First-principles data

## N-doped amorphous In-Zn-O (one N_O, In:Zn = 2:1), at an O site originally bonded to Zn at 1.90 Å, In at 2.05 Å, In at 2.08 Å
HSE06 (relaxed in HSE06) results
remark: a learned potential made the glass; not checked against measurements, and a related check on crystals missed; one site in one model; includes a lasting rearrangement of the glass
(0/-) thermodynamic transition level below the conduction band edge: 0.57 eV
(+/-) thermodynamic transition level above the valence band edge: 1.60 eV
(0/-) thermodynamic transition level above the valence band edge: 1.44 eV

## amorphous gallium zinc oxide (Ga:Zn = 1:1 in atomic ratio) with interstitial hydrogen, mean over samples
DD-PBE0 results
remark: a learned potential made the glass; not checked against measurements
(+1/-1) transition level below the conduction band minimum (most stable site for each charge state, hydride only for charge -1): 0.29 eV
depth of the thermodynamic transition level ε(+1/-1) below the CBM, using the most stable site for each charge: 0.32 eV

## interstitial H in amorphous In-Ga-Zn oxide (In:Ga:Zn = 2:1:1), mean over sites
r2SCAN results
remark: a learned potential made the glass; not checked against measurements; the RPA puts such levels lower in energy; some of its traps are shallow in r2SCAN, and may ionise in a larger cell
(+/-) thermodynamic transition level below the conduction band edge: -0.94 eV
E_C − ε(+1/-1) after any downhill hop in each charge state: -0.95 eV

## interstitial O2 in an amorphous In–Ga–Zn oxide with atomic ratio In:Ga:Zn = 2:1:3, mean over sites beside voids
HISS results
remark: a learned potential made the glass; not checked against measurements, and a related check on crystals missed
(0/2-) thermodynamic transition level below the conduction band edge: 1.16 eV
(0/-) thermodynamic transition level below the conduction band edge: 1.24 eV
(-/2-) thermodynamic transition level below the conduction band edge: 1.05 eV

## H_i in a-InGaZnO4 (quench rate 3 K/ps), 168-atom sample no. 6
HSE06 results
remark: a learned potential made the glass; not checked against measurements; the RPA puts such levels lower in energy
(+1/-1) transition level below the conduction band minimum (most stable site for each charge state, hydride only for charge -1): -1.04 eV
depth of the thermodynamic transition level ε(+1/-1) below the CBM, using the most stable site for each charge: -0.71 eV

## interstitial hydrogen in amorphous indium gallium tin oxide (In:Ga:Sn = 4:1:1), 155-atom sample no. 1
HSE06 (relaxed in HSE06) results
remark: a learned potential made the glass; not checked against measurements; the RPA puts such levels lower in energy
(+1/-1) transition level below the conduction band minimum (most stable site for each charge state, hydride only for charge -1): -1.29 eV
depth of the thermodynamic transition level ε(+1/-1) below the CBM, using the most stable site for each charge: -0.70 eV

## N_O defect in a-In-Ga-Zn-O with a cation ratio of In:Ga:Zn = 1:4:1, at an O site originally bonded to Ga at 1.91 Å, Zn at 1.92 Å, In at 2.44 Å
r2SCAN results
remark: a learned potential made the glass; not checked against measurements, and a related check on crystals missed; the RPA puts such levels lower in energy; one site in one model
(+/-) thermodynamic transition level below the conduction band edge: 0.86 eV

## F_O defect in a-In-Ga-Zn-O with a cation ratio of In:Ga:Zn = 3:1:2, at an O site originally bonded to Ga at 1.80 Å, In at 2.07 Å, In at 2.24 Å
r2SCAN results
remark: a learned potential made the glass; not checked against measurements; one site in one model; in a larger cell the conduction band may take its electrons; the ion has left its site, so it's more like an interstitial near a neutral vacancy
(+/-) thermodynamic transition level below the conduction band edge: -0.87 eV

## interstitial H in amorphous In-Ga-Zn oxide (In:Ga:Zn = 1:3:2), mean over samples
HSE06 (relaxed in HSE06) results
remark: a learned potential made the glass; not checked against measurements; the RPA puts such levels lower in energy
(+1/-1) transition level below the conduction band minimum (most stable site for each charge state, hydride only for charge -1): -0.57 eV

## F-doped amorphous In-Ga-O (one F_O, In:Ga = 3:1), mean over sites
HSE06 (relaxed in HSE06) results
remark: a learned potential made the glass; not checked against measurements; some sites trap no further electrons; some of its traps are shallow in r2SCAN, and may ionise in a larger cell
(+/-) thermodynamic transition level below the conduction band edge: -1.25 eV

## amorphous gallium zinc oxide (Ga:Zn = 1:5 in atomic ratio) with interstitial hydrogen, 150-atom sample no. 4
HSE06 (relaxed in HSE06) results
remark: a learned potential made the glass; not checked against measurements; the RPA puts such levels lower in energy
(+1/-1) transition level below the conduction band minimum (most stable site for each charge state, hydride only for charge -1): -0.38 eV
depth of the thermodynamic transition level ε(+1/-1) below the CBM, using the most stable site for each charge: -0.38 eV

## N-doped amorphous In-Zn-O (one N_O, In:Zn = 1:1), at an O site originally bonded to Zn at 1.87 Å, Zn at 1.95 Å, In at 2.03 Å
HSE06 results
remark: a learned potential made the glass; not checked against measurements, and a related check on crystals missed; the RPA puts such levels lower in energy; one site in one model
(+/-) thermodynamic transition level below the conduction band edge: 0.40 eV

## N_O defect in a-In-Ga-Zn-O with a cation ratio of In:Ga:Zn = 5:1:6, mean over sites
HISS results
remark: a learned potential made the glass; not checked against measurements, and a related check on crystals missed; a single hole may be bound too weakly
(+/0) thermodynamic transition level below the conduction band edge: 1.02 eV
(0/-) thermodynamic transition level below the conduction band edge: 0.79 eV
(+/0) thermodynamic transition level above the valence band edge: 2.01 eV
(0/-) thermodynamic transition level above the valence band edge: 2.24 eV

## interstitial hydrogen in amorphous indium gallium zinc oxide (In:Ga:Zn = 2:1:2), mean over samples
DD-PBE0 results
remark: a learned potential made the glass; not checked against measurements
(+1/-1) transition level below the conduction band minimum (most stable site for each charge state, hydride only for charge -1): -0.71 eV

## N-doped amorphous In-Ga-O (one N_O, In:Ga = 1:5), at an O site originally bonded to Ga at 1.85 Å, Ga at 1.86 Å, In at 2.18 Å
r2SCAN results
remark: a learned potential made the glass; not checked against measurements, and a related check on crystals missed; the RPA puts such levels lower in energy; one site in one model
(+/-) thermodynamic transition level below the conduction band edge: 0.43 eV

## an O vacancy in amorphous In-Ga-Zn oxide (In:Ga:Zn = 1:2:1), mean over 7 sites with 1 In + 2 Ga around the O site
HSE06 results
remark: a learned potential made the glass; not checked against measurements; the RPA puts such levels lower in energy
(2+/0) thermodynamic transition level below the conduction band edge: 0.01 eV
E_c − E_t(+2/0), both charges kept at one site: 0.09 eV

## N-doped amorphous In-Ga-O (one N_O, In:Ga = 1:1), at an O site originally bonded to Ga at 1.84 Å, Ga at 1.86 Å, In at 2.08 Å
DD-PBE0 results
remark: a learned potential made the glass; not checked against measurements, and a related check on crystals missed; one site in one model
(+/-) thermodynamic transition level below the conduction band edge: 0.83 eV
(+/-) thermodynamic transition level above the valence band edge: 2.74 eV

## N on O's site in amorphous Ga2O3, at an O site originally bonded to Ga at 1.85 Å, Ga at 1.85 Å, Ga at 1.96 Å
HISS results
remark: a learned potential made the glass; not checked against measurements, and a related check on crystals missed; a single hole may be bound too weakly; one site in one model
(+/0) thermodynamic transition level below the conduction band edge: 2.20 eV
(0/-) thermodynamic transition level below the conduction band edge: 1.49 eV
(+/0) thermodynamic transition level above the valence band edge: 2.52 eV
(0/-) thermodynamic transition level above the valence band edge: 3.23 eV

## N-doped amorphous Ga-Zn-O (one N_O, Ga:Zn = 5:1), at an O site originally bonded to Ga at 1.84 Å, Ga at 1.92 Å, Ga at 1.96 Å
DD-PBE0 results
remark: a learned potential made the glass; not checked against measurements, and a related check on crystals missed; one site in one model
(+/-) thermodynamic transition level below the conduction band edge: 2.17 eV
(+/-) thermodynamic transition level above the valence band edge: 2.78 eV

## interstitial oxygen in amorphous indium gallium zinc oxide (In:Ga:Zn = 4:1:1), at a site where it rests at charge 0 as a peroxide ion, with O bonded to In at 2.16 Å, In at 2.18 Å, and O bonded to Zn at 2.07 Å, In at 2.32 Å, In at 2.40 Å
DD-PBE0 results
remark: a learned potential made the glass; not checked against measurements, and a related check on crystals missed; a single hole may be bound too weakly; one site in one model
(0/-) thermodynamic transition level below the conduction band edge: 0.82 eV
(-/2-) thermodynamic transition level below the conduction band edge: 1.68 eV
(0/-) thermodynamic transition level above the valence band edge: 2.30 eV
(-/2-) thermodynamic transition level above the valence band edge: 1.44 eV

## interstitial O in amorphous In-Zn oxide (In:Zn = 1:3), at a site where it rests at charge 0 as a peroxide ion, with O bonded to Zn at 2.08 Å, In at 2.27 Å, and O bonded to Zn at 2.02 Å, Zn at 2.02 Å, Zn at 2.05 Å
r2SCAN results
remark: a learned potential made the glass; not checked against measurements, and a related check on crystals missed; the RPA puts such levels lower in energy; one site in one model; includes a lasting rearrangement of the glass
(0/2-) thermodynamic transition level below the conduction band edge: 0.44 eV

## oxygen vacancy (V_O) in amorphous indium zinc oxide with In:Zn = 1:5, 150-atom sample no. 6
HSE06 results
remark: a learned potential made the glass; not checked against measurements; the RPA puts such levels lower in energy; corrected for the glass's own relaxation
depth of the thermodynamic transition level ε(+2/0) below the CBM, using the most stable site for each charge: -0.25 eV

## an interstitial O2 molecule in amorphous Ga-Zn oxide (Ga:Zn = 1:2), at a site beside a void where it rests at charge 0 as a triplet O2 molecule, with O bonded to no metal, and O bonded to no metal
DD-PBE0 results
remark: a learned potential made the glass; not checked against measurements, and a related check on crystals missed; one site in one model; includes a lasting rearrangement of the glass
(0/2-) thermodynamic transition level below the conduction band edge: 1.19 eV
(-/2-) thermodynamic transition level below the conduction band edge: 1.26 eV

## amorphous indium gallium oxide (In:Ga = 2:1 in atomic ratio) with interstitial hydrogen, mean over samples
r2SCAN results
remark: a learned potential made the glass; not checked against measurements; the RPA puts such levels lower in energy
(+1/-1) transition level below the conduction band minimum (most stable site for each charge state, hydride only for charge -1): -1.28 eV

## vacant O site in amorphous In–Ga–Zn oxide (In:Ga:Zn = 1:1:2), 162-atom sample no. 1
HISS results
remark: a learned potential made the glass; not checked against measurements; corrected for the glass's own relaxation
depth of the thermodynamic transition level ε(+2/0) below the CBM, using the most stable site for each charge: 0.39 eV

## F_O defect in a-In-Ga-Zn-O with a cation ratio of In:Ga:Zn = 1:3:6, at an O site originally bonded to Zn at 1.97 Å, Zn at 1.97 Å, Zn at 1.98 Å, Zn at 2.07 Å
HSE06 results
remark: a learned potential made the glass; not checked against measurements; one site in one model; the ion has left its site, so it's more like an interstitial near a neutral vacancy
(+/-) thermodynamic transition level below the conduction band edge: -0.39 eV

## Cl on O's site in amorphous In-Ga-Zn oxide (In:Ga:Zn = 2:3:1), at an O site originally bonded to Ga at 1.85 Å, Ga at 2.02 Å, In at 2.09 Å
HISS results
remark: a learned potential made the glass; not checked against measurements; one site in one model
(+/-) thermodynamic transition level below the conduction band edge: -1.05 eV

## single O2 molecule in an interstitial position in amorphous 2:1 Ga-Zn oxide, at a site beside a void where it rests at charge 0 as a triplet O2 molecule, with O bonded to no metal, and O bonded to Zn at 2.49 Å
r2SCAN results
remark: a learned potential made the glass; not checked against measurements, and a related check on crystals missed; one site in one model
(0/2-) thermodynamic transition level below the conduction band edge: 1.25 eV
(0/-) thermodynamic transition level below the conduction band edge: 1.34 eV
(-/2-) thermodynamic transition level below the conduction band edge: 1.16 eV

## amorphous indium gallium oxide (In:Ga = 1:2 in atomic ratio) with interstitial oxygen, at a site where it rests at charge 0 as a peroxide ion, with O bonded to Ga at 1.88 Å, Ga at 2.12 Å, and O bonded to Ga at 2.00 Å, Ga at 2.01 Å
HSE06 results
remark: a learned potential made the glass; not checked against measurements, and a related check on crystals missed; the RPA puts such levels lower in energy; one site in one model; includes a lasting rearrangement of the glass
(0/2-) thermodynamic transition level below the conduction band edge: 1.51 eV

## interstitial oxygen in amorphous indium gallium zinc oxide (In:Ga:Zn = 4:2:3), at a site where it rests at charge 0 as a peroxide ion, with O bonded to In at 2.11 Å, In at 2.29 Å, and O bonded to In at 2.17 Å, In at 2.21 Å
r2SCAN results
remark: a learned potential made the glass; not checked against measurements, and a related check on crystals missed; the RPA puts such levels lower in energy; one site in one model
(0/2-) thermodynamic transition level below the conduction band edge: 0.37 eV

## N on O's site in amorphous In-Ga-Zn oxide (In:Ga:Zn = 5:1:3), at an O site originally bonded to Zn at 1.91 Å, Zn at 1.98 Å, In at 2.16 Å, In at 2.23 Å
HSE06 results
remark: a learned potential made the glass; not checked against measurements, and a related check on crystals missed; the RPA puts such levels lower in energy; one site in one model
(+/-) thermodynamic transition level below the conduction band edge: 0.83 eV